Calculated properties

Mg2Rh5GaB2 (P4/mbm)
functional: DFT-r2SCAN
Fermi-level density of states: 0.25 per eV per atom

SrMgPtZn2 (Imm2)
functional: DFT-r2SCAN
ħω_p (intraband, unscreened): 5.17 eV
minimum Drude plasma frequency over polarization directions: 4.71 eV
lowest bulk plasmon energy: 10.40 eV
LSPR quality factor −ε′/ε″ (λ = 633 nm): 1.2
solar-weighted absorptance of an optically thick sample: 28 %
visible light transmittance of a 10 nm film: 38 %

Zr2Fe3Rh (P63/mmc)
functional: DFT-r2SCAN
Rh-site V_zz: -2.06 ×10²¹ V/m²
EFG asymmetry parameter η at the Rh site: 0.00

MgTiPt4Zn2 (P4/mmm)
functional: DFT-r2SCAN
reflectivity at 450 nm: 54 %
reflectivity at 550 nm: 49 %
reflectivity at 633 nm: 51 %
reflectivity at 650 nm: 51 %

MgZn4Ga5 (C2/m)
functional: DFT-r2SCAN
remark: elastically unstable
C11: 92.0 GPa
C12: 36.1 GPa
C13: 49.8 GPa
C22: 102 GPa
C23: 58.6 GPa
C33: 99.3 GPa

SrLaPt2As2 (P-3m1)
functional: DFT-r2SCAN
imaginary part of the dielectric constant due to interband transitions at 3 eV: 9.0
imaginary part of the dielectric constant due to interband transitions at 5 eV: 6.4

Na2U2O5F2 (I4/mmm)
functional: r2SCAN+U
E_above_hull: 64 meV per atom
D_calc: 5.77 g/cm³

BaSrAuIn (Amm2)
functional: DFT-r2SCAN
imaginary part of the dielectric constant due to interband transitions at 3 eV: 4.3
imaginary part of the dielectric constant due to interband transitions at 5 eV: 5.1